Computed values

Zn2SSe in P3m1, at 1 GPa by Stillinger-Weber (force field) => lowest optical phonon frequency at Γ (imaginary shown as negative) 57.42 cm⁻¹
alpha-quartz SiO2 in P3221, no. 154, +3% biaxial (0001) strain at constant perpendicular cell length by r2SCAN+D3(BJ)-ATM => lowest optical phonon frequency at Γ (imaginary shown as negative) 116.5 cm⁻¹, average ε∞ 2.334, n_avg (long-wavelength limit, mean over directions) 1.528, optical birefringence (extraordinary minus ordinary) 0.001 [expt.: unstrained SiO2 (quartz, P3121): refractive index = 1.553 (at 589.3 nm, 293 K), size of the birefringence = 0.009 (amethyst quartz); unstrained SiO2 (α-quartz, P3121): electronic permittivity = 2.4]
orthorhombic FeMnPdNi in Pmmm, no. 47 by MACE-MPA-0 (machine-learned potential) => lowest optical phonon frequency at Γ (imaginary shown as negative) 147.4 cm⁻¹
hcp Cu, at 9 GPa by EAM (force field) => lowest optical phonon frequency at Γ (imaginary shown as negative) 106.6 cm⁻¹